Simulation summary

cubic Th3PaO8 [Pm-3m] by DFT (r2SCAN) -> calculated least direct gap 0.59 eV